Calculated properties

When the gas-phase reaction GaH2(NH2) → GaH + NH3 is calculated with transition-state theory on r²SCAN-D4//PBE0-D3(BJ) (remark: not checked against measurements), the log10 of the first-order rate coefficient at the high-pressure limit, in s⁻¹, at 200 °C is -13.4, the log10 of the first-order rate coefficient at the high-pressure limit, in s⁻¹, at 300 °C is -8.6 and the log10 of the first-order rate coefficient at the high-pressure limit, in s⁻¹, at 400 °C is -5.3.

We ran transition-state theory on PBE0-D3(BJ) on the gas-phase reaction BMe2(NEtMe) → BHMe2 + MeN=CHMe (remark: not checked against measurements) and found that its log10 of the first-order rate coefficient at the high-pressure limit, in s⁻¹, at 200 °C is -12.3, its log10 of the first-order rate coefficient at the high-pressure limit, in s⁻¹, at 300 °C is -7.8 and its log10 of the first-order rate coefficient at the high-pressure limit, in s⁻¹, at 400 °C is -4.7.

When the gas-phase reaction TiCp(OtBu)3 → TiCp(OH)(OtBu)2 + Me2C=CH2 is calculated with transition-state theory on ωB97M(2)//PBE0-D3(BJ) (remark: not checked against measurements), the log10 of the first-order rate coefficient at the high-pressure limit, in s⁻¹, at 200 °C is -11.5, the log10 of the first-order rate coefficient at the high-pressure limit, in s⁻¹, at 300 °C is -7.0 and the log10 of the first-order rate coefficient at the high-pressure limit, in s⁻¹, at 400 °C is -3.9.

We ran transition-state theory on ωB97M-V//PBE0-D3(BJ) on the gas-phase reaction BiH2(OiPr) → BiH + iPrOH (remark: not checked against measurements; the products need a change of spin) and found that its log10 of the first-order rate coefficient at the high-pressure limit, in s⁻¹, at 200 °C is -3.7, its log10 of the first-order rate coefficient at the high-pressure limit, in s⁻¹, at 300 °C is -0.7 and its log10 of the first-order rate coefficient at the high-pressure limit, in s⁻¹, at 400 °C is 1.4.

When the gas-phase reaction SnH3(OMe) → SnH2 + MeOH is calculated with transition-state theory on r²SCAN-D4//PBE0-D3(BJ) (remark: not checked against measurements), the log10 of the first-order rate coefficient at the high-pressure limit, in s⁻¹, at 200 °C is -6.0, the log10 of the first-order rate coefficient at the high-pressure limit, in s⁻¹, at 300 °C is -2.6 and the log10 of the first-order rate coefficient at the high-pressure limit, in s⁻¹, at 400 °C is -0.2.

We ran transition-state theory on ωB97M-V//PBE0-D3(BJ) on the gas-phase reaction Ga(OMe)3 → GaH(OMe)2 + HCHO (remark: not checked against measurements) and found that its log10 of the first-order rate coefficient at the high-pressure limit, in s⁻¹, at 200 °C is -5.9, its log10 of the first-order rate coefficient at the high-pressure limit, in s⁻¹, at 300 °C is -2.5 and its log10 of the first-order rate coefficient at the high-pressure limit, in s⁻¹, at 400 °C is -0.1.

When the gas-phase reaction Si(NHEt)(OMe)3 → SiH(OMe)3 + HN=CHMe is calculated with transition-state theory on r²SCAN-D4//PBE0-D3(BJ) (remark: not checked against measurements), the log10 of the first-order rate coefficient at the high-pressure limit, in s⁻¹, at 200 °C is -20.5, the log10 of the first-order rate coefficient at the high-pressure limit, in s⁻¹, at 300 °C is -14.6 and the log10 of the first-order rate coefficient at the high-pressure limit, in s⁻¹, at 400 °C is -10.5.

When the gas-phase reaction Zr(nPr)Cl3 → ZrHCl3 + propene is calculated with transition-state theory on r²SCAN-D4//PBE0-D3(BJ) (remark: not checked against measurements; the saddle lies below the separated products), the log10 of the first-order rate coefficient at the high-pressure limit, in s⁻¹, at 200 °C is 0.9, the log10 of the first-order rate coefficient at the high-pressure limit, in s⁻¹, at 300 °C is 3.0 and the log10 of the first-order rate coefficient at the high-pressure limit, in s⁻¹, at 400 °C is 4.5.

We ran transition-state theory on ωB97M(2)//ωB97M-V on the gas-phase reaction Ge(OEt)2 → GeH(OEt) + MeCHO (remark: not checked against measurements; the saddle lies below the separated products) and found that its log10 of the first-order rate coefficient at the high-pressure limit, in s⁻¹, at 200 °C is -3.8, its log10 of the first-order rate coefficient at the high-pressure limit, in s⁻¹, at 300 °C is -0.8 and its log10 of the first-order rate coefficient at the high-pressure limit, in s⁻¹, at 400 °C is 1.4.

When the gas-phase reaction Si(tBu)F3 → SiHF3 + Me2C=CH2 is calculated with transition-state theory on PBE0-D3(BJ) (remark: not checked against measurements), the log10 of the first-order rate coefficient at the high-pressure limit, in s⁻¹, at 200 °C is -23.6, the log10 of the first-order rate coefficient at the high-pressure limit, in s⁻¹, at 300 °C is -17.1 and the log10 of the first-order rate coefficient at the high-pressure limit, in s⁻¹, at 400 °C is -12.6.

When the gas-phase reaction Hf(nBu)Cl3 → HfHCl3 + C4H8 (C4H8: 1-butene) is calculated with transition-state theory on PBE0-D3(BJ) (remark: not checked against measurements; the saddle lies below the separated products), the log10 of the first-order rate coefficient at the high-pressure limit, in s⁻¹, at 200 °C is -0.5, the log10 of the first-order rate coefficient at the high-pressure limit, in s⁻¹, at 300 °C is 1.9 and the log10 of the first-order rate coefficient at the high-pressure limit, in s⁻¹, at 400 °C is 3.5.

When the gas-phase reaction InH2(SH) → InH + H2S is calculated with transition-state theory on ωB97M-V//PBE0-D3(BJ) (remark: not checked against measurements), the log10 of the first-order rate coefficient at the high-pressure limit, in s⁻¹, at 200 °C is -9.5, the log10 of the first-order rate coefficient at the high-pressure limit, in s⁻¹, at 300 °C is -5.4 and the log10 of the first-order rate coefficient at the high-pressure limit, in s⁻¹, at 400 °C is -2.5.